## amorphous HfO2 sandwiched between TaN(001) electrodes with 4.8 additional O atoms/nm², Hf atom (bonded to 5 O at 2.00 to 2.29 Å and 1 N at 2.12 Å; bonded to the added N; 3.5 Å into the amorphous HfO2 from the electrode's outer plane) at interstitial N (1.6 Å into the amorphous HfO2 from the electrode's outer plane) in a stack
r2SCAN ΔSCF results
remark: atoms' shifts narrowly missed their lab check; one small model of the interface; the stack has a lower, rebuilt form; includes a wider rearrangement of the stack; the oxide's binding energies are probably too high
Fermi-referenced Hf 4f binding energy of the solid minus the vacuum-referenced value for HfF4 gas: -8.39 eV

## W(110)/m-HfO2(010)/W(110) stack with 5.6 extra O atoms per nm², Hf atom (bonded to 6 O at 2.06 to 2.25 Å and 1 H at 2.15 Å; bonded to the added H; 2.7 Å into the monoclinic HfO2(010) from the electrode's outer plane) at interstitial H (1.3 Å outside the electrode's outer plane) in a stack
LAK ΔSCF on r2SCAN geometries results
remark: atoms' shifts narrowly missed their lab check; one small model of the interface; a final state screened by an electron from the metal, up to 1 eV under the poorly screened one; the oxide's binding energies are probably too high
Fermi-referenced Hf 4f binding energy of the solid minus the vacuum-referenced value for HfF4 gas: -8.78 eV